crystal; space group; method; enthalpy of formation [eV atom⁻¹]
RuIrGe2 (ruthenium iridium germanide); Pmc21, No. 26; PBEsol; -0.30